Formula & Space group & Functional & Result \\
\hline
potassium metagallate & P6$_{3}$/mmc, hexagonal & DFT (r2SCAN) & mean electron mass 0.34 electron masses \\
Ca$_{8}$CdPd$_{3}$ & P422, tetragonal & hybrid DFT (HSE06) & calculated band gap 0.00 eV \\